- Hf₂TaSe₃Te₃ [P3m1, trigonal], -4.5% biaxial strain in the (0001) plane: LDA (remark: doubtful) density of states within about 0.2 eV of the Fermi level 0.481 states/eV per atom